DFT-PBEsol predicts that KScAg₄O₄ (space group I-4m2) (at 20 gigapascals) has a mean electron effective mass of 0.23 electron masses. DFT-PBE predicts that ZnSnO3 (space group R32) has a mean electron effective mass of 0.19 electron masses. DFT-PBE predicts that K₂PtC₂ (space group P-3m1) has a mean electron effective mass of 0.26 electron masses. mBJ gives Ge₅Si (space group Imm2) ((001) in-plane biaxial strain of +0.75%) (remark: doubtful) a mean electron effective mass of 0.15 electron masses. r2SCAN+D3(BJ) predicts that α-BeCl2 (space group Ibam) (+4.5% uniaxial strain along [001], other dimensions held) has a mean electron effective mass of 0.52 electron masses. DFT-PBEsol gives ordered Hf₀.₇₅Zr₀.₂₅O₂ (space group P-42m) (under uniaxial strain of -3% in the [001] direction, other dimensions fixed) a mean electron effective mass of 0.76 electron masses. PBE+D3(BJ) predicts that LiPO₂ (space group P3m1) has a mean electron effective mass of 1.21 electron masses. DFT-PBE predicts that cubic perovskite BaTiO₃ ((001) in-plane biaxial strain of -1.5%) has a mean electron effective mass of 0.59 electron masses. In the lab, BaTiO3 (P4mm) shows an electron mass of 6.5 m_e (n-type). optB88-vdW predicts that KPbCl3 (space group Pm-3m) has a mean electron effective mass of 0.27 electron masses. GLLB-SC gives AlInGa₂O₆ (space group P-3m1) (+1% biaxial strain parallel to (0001), zero out-of-plane strain) a mean electron effective mass of 0.31 electron masses. r2SCAN+rVV10 gives insoluble anhydrite (CaSO₄) ((100) in-plane biaxial strain of -0.5%) a mean electron effective mass of 0.52 electron masses. DFT-PBEsol gives an atomically thin sheet of Bi₂Te₂Se (+1.6% in-plane biaxial strain) a mean electron effective mass of 0.08 electron masses. PBEsol+D3 gives Sb₂SSeI₂ (space group Pmn2₁) ([100], [001] shear strain component = +1.8%) a mean electron effective mass of 0.31 electron masses. DFT-r2SCAN gives ordered Hf₀.₂₅Ti₀.₇₅O₂ (space group Cmmm) (+3% biaxial strain parallel to (100), zero out-of-plane strain) (remark: doubtful) a mean electron effective mass of 1.19 electron masses. DFT-PBE gives LuGaAl₂O₆ (space group R3) ((10-10) in-plane biaxial strain of +2.4%) a mean electron effective mass of 0.35 electron masses. DFT (LDA) gives Zr₃Si₃N₈ (space group R3) (using the Ge₃Si₃N₈ cell parameters) a mean electron effective mass of 0.47 electron masses. non-SCC DFTB+LJ (tight binding) predicts that h-BN (space group P6₃/mmc) (+0.8% uniaxial deformation along [1-100]) has a mean electron effective mass of 0.58 electron masses. DFT-r2SCAN predicts that CaNb₂O₆ (space group R3) has a mean electron effective mass of 2.58 electron masses. DFT-PBEsol gives GeSi₂ (space group P3m1) a mean electron effective mass of 0.27 electron masses. DFT-PBE predicts that Zn₃HgS₂Se₂ (space group Pmm2) has a mean electron effective mass of 0.08 electron masses. WC gives ZnGeCl₆ (space group R-3) (using the ZnSnCl₆ cell parameters) a mean electron effective mass of 0.58 electron masses. DFT-r2SCAN predicts that an atomically thin sheet of VReS₄ (+2% in-plane biaxial strain) has a mean electron effective mass of 0.52 electron masses. DFT-PBEsol predicts that Na₂PtH₄ (space group I4/mmm) ((100) in-plane biaxial strain of +3%) has a mean electron effective mass of 0.52 electron masses. DFT-r2SCAN gives Hf₂TiSiO₈ (space group I-4m2) a mean electron effective mass of 1.75 electron masses.